DFT results

- RuSrTeO6 in P312, -2.4% [0001] uniaxial strain: HSE06 (remark: without LO-TO splitting) highest zone-center phonon frequency 701 cm-1
- ZrHfCB in P4/mmm: PET-OMAD-S (machine-learned potential) (remark: without LO-TO splitting) highest zone-center phonon frequency 604 cm-1
- NiZrP in P-6m2: PBEsol+DMFT largest lasting moment of a d shell in the paramagnet 0.052 μB, largest instantaneous moment of a d shell 0.988 μB, mass enhancement of the quasiparticles 1.076
- Y2H2Se3S in Pm: HSE06+D3 volume 24.2 Å³/atom
- ScSbSe in I4/mmm: r²SCAN lowest optical phonon at the zone centre (negative if imaginary) -64.04 cm⁻¹
- ZnSiSe3 in R-3: HSE06 formation energy -0.45 eV/atom
- AlGa3P2As2 in Cmm2: PET-OMAD-S (machine-learned potential) elastic Debye temperature 362.0 K
- Os2YLaGe2Si4 in Amm2: HSE06 computed band gap 0.00 eV
- SrBaKRbCl6 in R3: GGA-PBEsol formation energy -2.33 eV/atom
- GaMn in P2_13, using the MnSi cell parameters: HISS density of states within about 0.2 eV of the Fermi level 0.479 states/eV per atom, spin polarisation near the Fermi level -54.45 %, largest spin moment on one atom 3.796 μB
- InScSe2 in P6_3/mmc, (0001) plane strained biaxially by +1%: GGA-PBEsol computed band gap 0.00 eV
- Au4CdSc in F-43m: GGA-PBEsol (remark: without LO-TO splitting) highest zone-center phonon frequency 243 cm-1
- Be5CdS4Te2 in P3m1: SevenNet-0 (machine-learned potential) (remark: without LO-TO splitting) highest zone-center phonon frequency 630 cm-1
- Zr2SSe2Te in P3m1, using the Sn2SSe2Te cell parameters: r²SCAN+rVV10 (remark: doubtful: the gap is so narrow that the bands may be crossed or inverted) computed smallest direct gap 0.512 eV
- L12 AlNi3, -1% [001] uniaxial strain: r²SCAN volume 10.9 Å³/atom
- GaIn2Cu3O6 in C2/m: PET-OMat-S (machine-learned potential) volume 13.2 Å³/atom